The (111) coherent twin boundary in aluminium nitride (AlN) [F-43m] (rotational twin) was studied in PBEsol on r²SCAN geometries, where its fault-induced potential step ΔV (electron potential energy), crossing towards the cation face equals 0.240 eV.
Within scalar-relativistic r²SCAN, the Be–Al pair (neutral atoms, isolated) (lowest state found, E_int/Vnn, with Vnn the nuclear repulsion energy) (remark: not checked against measurements) is found to have a Coulomb screening function at an internuclear distance of 2 Å of -0.00105 and a Coulomb screening function at an internuclear distance of 2.2 Å of -0.00249.
MoOF4 adsorbed on a full inhibitor layer of bis(dimethylamino)dimethylsilane (bound by SiMe2(NMe2)2 → SiC6H17N2* + ½ H2; 2.0 per nm²), less one molecule per cell, on bare (110) face of molybdenum (surface cell area 1.54 nm², p = 10 Pa) was studied in transition-state theory on optB88-vdW//r²SCAN+rVV10 (remark: not checked against measurements; with estimated vibrations), where its log10 θeq of the intact molecule at 400 °C, neglecting reactions equals 0.0.
Within RPBE//rev-vdW-DF2, Ru(acac)(CO)2 adsorbed on Ru(10-11) (acac: acetylacetonate) (remark: the same calculation in rev-vdW-DF2 missed its lab check) is found to have a ΔEf [Ru(s), CH4(g), H2O(g), H2(g) reference] of 8.87 eV.
A N interstitial defect next to N on a lattice site (N_{i}–N_{Si}) in elemental silicon-I (charge 0, C2 symmetry, local vibrational mode: the 2nd highest of 4, shared by the defect's N and N) was studied in r²SCAN, where its fractional contribution to the mode's kinetic energy from the defect's other nitrogen atom equals 0.39, its fraction of the mode's kinetic energy on one of the two N atoms of the defect equals 0.38, its fractional contribution to the mode kinetic energy from a Si neighbour 1.77 Å away from the N of the defect equals 0.15, its squared amplitude of the normalised mass-weighted eigenvector on a Si atom 1.79 Å from the defect N, larger of 2 such values equals 0.04, its mode KE fraction on one Si at 1.79 Å from defect N (lower of 2 values) equals 0.04 and its angle between ⟨110⟩ and the displacement of the other of the two N atoms in the defect equals 22 deg.
the gas-phase dissociative ionization e⁻ + TiCpBr3 → TiBr3⁺ + Cp + 2 e⁻ was studied in B2GP-PLYP-D3(BJ)//ωB97X-D3(BJ) (remark: not checked against measurements), where its reaction threshold energy from thermochemistry at 0 K equals 11.95 eV.
C on O's site in monoclinic ZrO2 [P21/c] (charge -1, spin 1/2, on the O site with 4 Zr at a mean 2.21 Å, about C1 symmetry, nucleus: Zr with 6 O at 2.10 to 2.25 Å and 1 C at 2.24 Å, 2.24 Å from the atom with the most spin) was studied in r²SCAN on HSE06 geometries (remark: this charge is never the stable one; the isotropic part lacks core polarization; in a test radical the isotropic part was over 25% off the all-electron value), where its axial hyperfine parameter b of ⁹¹Zr (defined by A∥ = a + 2b) equals 0.63 MHz.
SiH3F(ads) on Ir(211) was studied in rev-vdW-DF2 (remark: some starts fell apart, so it may be short-lived), where its adsorption zero-point energy difference, adsorbed minus free state equals 0.02 eV, its net QTAIM charge on the adsorbate equals -0.02 e, its work function change upon adsorption at one adsorbate per 1.09 nm² equals -0.32 eV and its largest harmonic frequency of the adsorbed species equals 2191 cm⁻¹.
Within scalar-relativistic LDA, the Ca–Ni pair (neutral atoms, isolated) (lowest electronic state found, head-on collision, vs. center-of-mass energy) (remark: not checked against measurements) is found to have a distance of closest approach at 1 eV of 1.478 Å, a distance of closest approach at 3 eV of 1.418 Å, a distance of closest approach at 10 eV of 1.292 Å, a distance of closest approach at 30 eV of 1.123 Å, a distance of closest approach at 100 eV of 0.896 Å and a distance of closest approach at 300 eV of 0.695 Å.
The reaction OctSH → C8H17S* + H* (by S-H scission, opening one of the surface's Si-O bonds; OctSH = 1-octanethiol) on methylated amorphous SiO2 (a model of SiOCH), with 2.8 Si-CH3 and 1.4 OH per nm² (2.90 nm² cell) was studied in HSE06-D3(BJ)//r²SCAN+rVV10 (remark: not checked against measurements; one patch of a glass that a learned potential made; the slab may have a lower form), where its final-state energy with products adsorbed, relative to reactants at infinite separation equals -0.75 eV.
An O atom (neighbours Ga at 1.91 Å (which has 5 O), In at 2.10 Å (5 O), In at 2.17 Å (6 O); 2.4 Å from the defect) at an O vacancy holding one H (charge +1; as H on metal; the missing O was bonded to 1 In and 3 Ga; nearest metals Ga at 2.0 Å, Ga at 2.3 Å, Ga at 2.4 Å, In at 2.5 Å and Ga at 3.7 Å) in amorphous InGaZnO4 was studied in LAK ΔSCF on r²SCAN geometries (remark: not checked against measurements; a learned potential made the glass; without the cell's charged background, about 0.2 eV higher per unit of positive charge), where its O 1s core-level shift (CLS) from the mean O binding energy in the pristine film equals -0.25 eV.
An O atom (bonded to 2 In and 2 Zn at 2.00 to 2.18 Å) in amorphous In-Ga-Zn oxide (In:Ga:Zn = 5:1:3) (defect-free, quenched sample 1) was studied in LAK on r²SCAN geometries (remark: such values missed their lab check; a learned potential made the glass), where its ¹⁷O quadrupolar coupling constant C_Q equals 0.95 MHz.
Within PBEsol + Boltzmann transport with a constant relaxation time, Pd3Bi2S2 [C2/m] (r2SCAN-optimized geometry, lattice parameters a > b > c) (remark: the same calculation in r2SCAN missed its lab check on Hall coefficients for a constant mean free path; so anisotropic that a polycrystal's value can lie far from the mean) is found to have an ordinary ⟨RH⟩ (295 K, B → 0, orientation average) of 4.32 ×10⁻¹⁰ m³/C.
Within r²SCAN+rVV10, polar orthorhombic (Pca21) Hf0.5Zr0.5O2 with La on 3.12% of the cation sites, Sc on 3.12% of the cation sites and compensating vacancies on 1.56% of the O sites (stress-free, one quasi-random Hf15Zr15LaScO63 cell, uniform polarization reversal with the polar and spacer layers swapping roles) (remark: not checked against measurements) is found to have an energy difference between the reversed and initial states at fixed dopant positions of 16.1 meV per formula unit and a ½ΔP on switching, c-axis component of 48.4 μC/cm2.
AlBr2I* dissociation to AlBrI* + Br* on the Al3Sc(111) surface exposing both Al and Sc was studied in r²SCAN+rVV10//rev-vdW-DF2 (remark: the same calculation in rev-vdW-DF2 missed its lab check), where its forward barrier Ea,fwd, referenced to the adsorbed reactant equals 0.32 eV and its transition-state energy referenced to the vapor-phase reactant equals -2.00 eV.
Within B2GP-PLYP-D3(BJ)//ωB97X-D3(BJ), gaseous SnH3Et (name: ethyltrihydridotin) (remark: not checked against measurements) is found to have a vertical ionization energy of 9.95 eV and an adiabatic ionization energy (cation is a weakly bound complex of fragments) of 8.44 eV.
Within transition-state theory on optB88-vdW//r²SCAN+rVV10, the reaction [C4H10O3P]H* + Mo(NtBu)2(NMe2)2 → [C4H10O3P]Mo(NtBu)2(NMe2)* + HNMe2 (Mo(NtBu)2(NMe2)2 = bis(tert-butylimido)bis(dimethylamido)molybdenum) at a full inhibitor layer of butylphosphonic acid (bound by BuPO3H2 → PC4H10O3* + ½ H2; 5.4 per nm²), less one molecule per cell, on bare (110) face of tungsten (surface cell area 1.48 nm², p = 10 Pa) (remark: not checked against measurements; a product has no bond to the surface, and might desorb; from a constrained structure, not a true saddle; other bonds change too; the reference layer relaxed to a lower form; the top may be a constrained point on the way into the layer; with estimated vibrations) is found to have a log10 of the net rate per site in s⁻¹ at 150 °C, ignoring competing reactions of -4.1, a log10 of the net rate per site in s⁻¹ at 250 °C, ignoring competing reactions of -4.6 and a log10 of the net rate per site in s⁻¹ at 350 °C, ignoring competing reactions of -4.9.
Within r²SCAN, ruthenium impurity atoms dissolved in hafnium diboride (HfB2) [P6/mmm] (chemical potentials bounded by the elemental phases or spontaneous vacancy formation, competing compounds not considered) (remark: not checked against measurements; may not be converged with the cell's size; this route is in doubt) is found to have a Hf-rich equilibrium activation enthalpy of interstitial diffusion, with its most stable site as the zero of energy of 7.66 eV and a B-rich equilibrium activation enthalpy of interstitial diffusion, with its most stable site as the zero of energy of 10.71 eV.
Within ωB97M-V/SMD//B3LYP-D4, Si–N bond cleavage in Si(NH2)3-NHCH3 (a cluster model of SiCN) by HF2⁻ in aqueous solution (3 additional explicit water molecules, 1 M etchant, associative mechanism) (remark: this method missed its lab check; the change with temperature is unreliable; ωB97M-V's Si-N barriers are far below those from measured etch rates) is found to have a ΔG‡(80 °C, largest rise from reactants or any earlier minimum) of 40.6 kJ/mol and a log₁₀(k_TST/s⁻¹) per bond (80 °C, [etchant] = 1 M) of 6.9.
Within RPBE, Si-for-W substitution at the (211) twin boundary in C11b WSi2 (one antisite atom per 0.85 nm²) (remark: not checked against measurements) is found to have an energy change on moving the solute from a substitutional site in bulk WSi2 to the most stable segregation site of -2.24 eV.
Within PBE0-D3(BJ)//ωB97X-D3(BJ), the gas-phase electron-impact dissociative ionization RhO2 + e⁻ → O⁺ + RhO + 2e⁻ (remark: not checked against measurements) is found to have a reaction threshold energy from thermochemistry at 0 K of 17.75 eV.
Within HSE06-D3(BJ)//r²SCAN+rVV10, the reaction O-H* + MoO2Cl2 → O-MoO2Cl* + HCl at a full inhibitor layer of bis(dimethylamino)dimethylsilane (bound by SiMe2(NMe2)2 + H* → SiC4H12N* + C2H7N; 3.1 per nm²) on amorphous Ta2O5 with 4.7 OH per 100 Å² of surface (lateral cell area: 1.27 nm²) (remark: not checked against measurements; one patch of a glass that a learned potential made; the slab has a lower form) is found to have a final-state energy with products adsorbed, relative to reactants at infinite separation of 0.32 eV.
Within HSE06 on r²SCAN+rVV10 geometries, Y-substituted AlN in the layered hexagonal phase, kept flat, with Y at 33.3% cation-site occupancy (relaxed lattice parameters and positions (zero stress), one Al32Y16N48 SQS, no configurational averaging) (remark: not checked against measurements) is found to have a ΔE vs. wurtzite (B4) of 199.8 meV per formula unit.
the gas-phase reaction InCl3(AsH3) → InCl3 + AsH3 was studied in CCSD(T)//PBE0-D3(BJ), where its BDE_298 equals 54.3 kJ/mol.
Within ωB97M-V/SMD//B3LYP-D4, Si–Si bond cleavage in the silicon cluster model Si(SiH3)F2-SiH3 by aqueous HO2⁻ with the O–O bond left intact (3 additional explicit water molecules, 1 M etchant, associative mechanism) (remark: this method missed its lab check) is found to have a ΔE_elec of the reactant complex vs. separated reactants of -42.8 kJ/mol, a ΔE_elec of the intermediate (adduct) vs. separated reactants of -113.9 kJ/mol, an electronic energy of the second transition state relative to the separated reactants (Si-O forms, Si-Si breaks and H transfer) of -37.3 kJ/mol and an electronic energy change from the isolated reactants to the product complex of -218.3 kJ/mol.
a freestanding (11-20)-oriented film of wurtzite GaN (P63mc, 10 cation layers thick) (with 1 adsorbed HF per face in a 29 Å² surface unit cell) was studied in r²SCAN+rVV10 (remark: not checked against measurements), where its effective coordination number (ECN) in cation layer 1 from the surface, top and bottom averaged equals 3.4, its effective coordination number (ECN) in cation layer 2 from the surface, top and bottom averaged equals 4.0, its effective coordination number (ECN) in cation layer 3 from the surface, top and bottom averaged equals 4.0, its effective coordination number (ECN) in cation layer 4 from the surface, top and bottom averaged equals 4.0 and its effective coordination number (ECN) in cation layer 5 from the surface, top and bottom averaged equals 4.0.
the aqueous acid–base equilibrium [Nb(C6H6O7)(OH)3] ⇌ H⁺ + [Nb(C6H5O7)(OH)3]⁻ (ligand, in any protonation state: citrate) was studied in r²SCAN-D4/SMD//B3LYP-D4 with 12 explicit outer waters (remark: the same calculation in ωB97M-V/SMD missed its lab check; the method's mean absolute error on like measurements is 2.6 log units), where its pK_a at 25 °C equals -0.3.
Within RPBE on r²SCAN+rVV10 geometries, an MFM capacitor at V = 0 (film: Pca21 ZrO2 (001), both electrodes: Ir (111)) (sharp-interface monodomain model, 8 cation planes, fcc Ir strained to the film's in-plane cell, cubic fluorite reference for P) (remark: not checked against measurements; the electrode is strained by up to 6.2%) is found to have an out-of-plane electric field in the film (negative when opposite to the polarization) of -1.5 MV/cm.
An O atom (bonded to 2 In, 1 Ga and 1 Zn; 3.67 Å from the defect) at interstitial H (charge -1; as a hydroxyl; nearest metals Zn at 2.5 Å, Zn at 2.5 Å, In at 2.6 Å, In at 2.9 Å and In at 3.0 Å) in amorphous InGaZnO_x (In/Ga/Zn molar ratio 4/2/3) was studied in r²SCAN (remark: not checked against measurements; a learned potential made the glass; it may ionize in a larger cell; metals trap two of the electrons, and in HSE06 such forms are almost never as stable as charge +1; without the cell's charged background, about 0.2 eV higher per unit of positive charge; with the core hole its sign may differ), where its initial-state contribution to the O 1s binding energy shift from the average over O atoms in the defect-free film equals 0.07 eV and its change in the atom's initial-state O 1s binding energy on introducing the defect equals 0.03 eV.
Within scalar-relativistic r²SCAN, the Rh–Hg pair (neutral atoms, isolated) (lowest-energy electronic state found) is found to have an energy separation of the two lowest-lying electronic configurations found at an internuclear distance of 1.2 Å of 0.10 eV, an energy separation of the two lowest-lying electronic configurations found at an internuclear distance of 1.3 Å of 0.52 eV, an energy separation of the two lowest-lying electronic configurations found at an internuclear distance of 1.4 Å of 0.82 eV, an energy separation of the two lowest-lying electronic configurations found at an internuclear distance of 1.5 Å of 0.83 eV, an energy separation of the two lowest-lying electronic configurations found at an internuclear distance of 1.6 Å of 0.76 eV and an energy separation of the two lowest-lying electronic configurations found at an internuclear distance of 1.8 Å of 0.50 eV.
orthorhombic LaYO3 [Pnma] was studied in r²SCAN+rVV10 with PBEsol's Born charges and ε∞, where its total (electronic + ionic) dielectric constant (at 0 K) equals 38.5.
Within one-shot HSE06 on r²SCAN+rVV10 orbitals and geometries, a free-standing (011) film of 8 cation layers cut from monoclinic (P21/c) Hf0.5Zr0.5O2 (Hf and Zr in alternate planes, 1×2 cell, bare) (remark: this method missed its lab check; the k-mesh can miss a band edge) is found to have an IE from the bulk valence band edge (two-face mean) of 7.05 eV.